Computed values

Compound; Case; Method; Remark; ¹¹⁵In nuclear quadrupole coupling constant (C_Q) [MHz]; Electric field gradient asymmetry parameter
amorphous InGaZnO4; "In atom (bonded to 5 O; 2.63 Å from the defect) at an O vacancy (charge +2; the missing O was bonded to 1 In, 1 Ga and 2 Zn; nearest metals Zn at 1.9 Å, Ga at 2.4 Å, Zn at 2.5 Å, In at 2.6 Å and Ga at 3.4 Å)"; DFT (r2SCAN); "such values missed their lab check, which had only other elements; a learned potential made the glass; includes a lasting rearrangement of the glass"; -380; 0.27